Compound & Symmetry & System & Theory & Remark & Result \\
\hline
LaMnSi2 & Cmcm & (001) surface, 8.0 Å film & r²SCAN+rVV10 & - & DOS within ~0.2 eV of E$_{F}$ 0.530 states/eV per atom; spin polarisation near the Fermi level -2.08 %; maximum local spin moment 3.155 μ_B \\
trigonal FeMo$_{2}$(11$\bar{2}$0) surface & No. 164 & 10.9 Å slab & PW91 & - & DOS within ~0.2 eV of E$_{F}$ 0.805 states/eV per atom; spin polarisation near the Fermi level -4.72 %; maximum local spin moment 2.627 μ_B \\
cubic AlPd(0 0 1) surface & No. 198 & 4.9 Å slab & GGA-PBE & - & DOS within ~0.2 eV of E$_{F}$ 0.535 states/eV per atom \\
hcp Pd(10$\bar{1}$0) surface & - & 19.2 Å slab & GGA-PBE & - & DOS within ~0.2 eV of E$_{F}$ 2.319 states/eV per atom \\
orthorhombic HTaV(0 1 0) surface & No. 43 & 9.1 Å slab & r²SCAN+rVV10 & - & DOS within ~0.2 eV of E$_{F}$ 0.634 states/eV per atom \\
hexagonal AsBa$_{2}$CSc & No. 187 & - & AM05 & doubtful & DOS within ~0.2 eV of E$_{F}$ 0.395 states/eV per atom \\
orthorhombic FeMnNi$_{2}$(1 1 0) surface & No. 47 & 6.3 Å slab & GGA-PBE & - & DOS within ~0.2 eV of E$_{F}$ 0.895 states/eV per atom; spin polarisation near the Fermi level -64.29 %; maximum local spin moment 3.735 μ_B \\
orthorhombic Ga$_{2}$LaNi(1 0 0) surface & No. 65 & 10.7 Å slab & LDA & - & DOS within ~0.2 eV of E$_{F}$ 0.909 states/eV per atom \\
monoclinic ReSi$_{4}$V(1 0 0) surface & No. 12 & 15.4 Å slab & GGA-PBEsol & - & DOS within ~0.2 eV of E$_{F}$ 0.453 states/eV per atom \\
tetragonal CN$_{4}$Nb$_{3}$Ta$_{2}$(1 1 0) surface & No. 139 & 4.4 Å slab & r²SCAN & - & DOS within ~0.2 eV of E$_{F}$ 0.519 states/eV per atom \\
LaCu2Ge2 & I4/mmm & (100) surface, 8.5 Å film & r²SCAN & - & DOS within ~0.2 eV of E$_{F}$ 0.484 states/eV per atom \\
Li & - & (0001) film, about 10 Å thick, with Ag for the outermost Li & LDA & - & DOS within ~0.2 eV of E$_{F}$ 0.352 states/eV per atom \\